Calculated properties

[LDA] IrMoZrHf [#216]: computed band gap = 0.00 eV
[BEEF-vdW] CoZrHfSi2 [#12]: density of states within about 0.2 eV of the Fermi energy = 0.680 states/eV per atom
[HISS+SOC] InGaP2 [R-3m], (11-20) surface, 4.0 Å film: IP = 5.49 eV
[PBEsol] CrHfAs [#189]: density of states within about 0.4 eV of the Fermi energy = 0.744 states/eV per atom
[M11-L] ZnCuPtY3Mg3 [#143], neutral native Mg interstitial, 27-site supercell: density of states within about 0.4 eV of the Fermi energy = 0.646 states/eV per atom
[mBEEF] K2VBr6 [Fm-3m], neutral V vacancy, 36-atom cell: density of states within about 0.4 eV of the Fermi energy = 0.361 states/eV per atom, spin polarisation in the vicinity of the Fermi level = -86.63 %, total spin moment per cell = 1 Bohr magnetons, maximum site-projected spin moment = 1.152 Bohr magnetons
[r2SCAN] ScBa2O4 [#139]: density of states within about 0.2 eV of the Fermi energy = 1.151 states/eV per atom
[r2SCAN] Zn2Ta3N [#213], Se substituting for N, 1-in-4 replacement: cell parameter a = 7.097 angstrom, average of the 6 shortest interatomic distances from the doping site = 2.433 angstrom, volume change per atom = 6.418 %